Simulation summary

Crystal  Space group  Functional  E_f [eV atom⁻¹]
orthorhombic CdCu2S2SnTe2  Fmm2, No. 42  r2SCAN+rVV10  -0.34